bare, unpassivated (100) TiN, surface Ti atom (bonded to 5 N, and to C of the adsorbate; 0.1 Å below the adsorbate-free surface's top heavy atom; one of 2 alike) beside the adsorbed product of the step RuCp2 → Ru(C5H5)* + C5H5*, adsorbed at a surface density of 0.86 × 10¹⁴ per cm² by PBEsol ΔSCF on r2SCAN+rVV10 geometries (remark: its lab check passed, but had no case like this; its calibration, in a metal, may not carry over; the product may have lower forms) => Ti 2p3/2 core-electron binding energy (CEBE) from EF on a scale anchored to one measured line 454.90 eV